According to PW6B95-D3(BJ)//ωB97X-D3(BJ), the Al(CH3)2 + H2 abstraction channel of the gas-phase H + AlH(CH3)2 reaction has a reaction enthalpy at 298 K of -80.9 kJ/mol.
At the DFT-LDA level, perovskite SrTiO3 ((110) film at 0% biaxial strain, space group Cm, pseudocubic axes a ≤ b) (remark: not checked against measurements; functionals disagree on how polar it is; the cell is polar, so this may be a frozen ferroelectric's response; its symmetry isn't settled; omits the quantum motion that keeps real SrTiO3 non-polar) shows an ionic polarization from formal charges of 1.0 μC/cm².
According to PBEsol ΔSCF on r2SCAN+rVV10 geometries, an O atom (bonded to H and C, and to Zr of the surface; donating an H bond to O) of intact adsorbed MeOH on hydroxylated monoclinic ZrO2(-111) surface (4.5 bridging OH/nm²) (θ = 0.75 nm⁻²) (remark: its lab check passed, but had no case like this; a bond of the surface opens) has a core-level O 1s binding energy (from the vacuum level of the adsorbate-free surface, calibrated to one measured line) of 537.39 eV and a core-level O 1s binding-energy shift (relative to the substrate's own line) of 2.56 eV.
At the optB88-vdW//rev-vdW-DF2 level, Ru(CH2C(CH)CH2)(CO)3 on Ru(0001) (remark: the same calculation in rev-vdW-DF2 missed its lab check; a ligand is bound by another atom than usual) shows a formation energy (against Ru(s), CH4(g), H2O(g) and H2(g)) of 6.52 eV.